2H-CuAlO2 [P63/mmc], (10-10) surface, 12.3 Å film | r2SCAN+D3(BJ) | ionization potential (IP) 4.81 eV
Se8Sn2TaV [P2/m, #10] | r2SCAN+D3(BJ) | net spin moment 0.10 μ_B/atom
(0 1 0) AsFe5 surface [Cmmm, #65], d_slab = 11.8 Å | PBEsol+DMFT | maximum dynamically screened moment of a d shell in the paramagnetic state 2.491 Bohr magnetons | maximum equal-time d-shell moment 2.721 Bohr magnetons
Ga2SeTe [Pnma, #62], freestanding sheet, 2-layer stack | TASK | orientationally averaged effective hole mass (harmonic average) 2.908 m0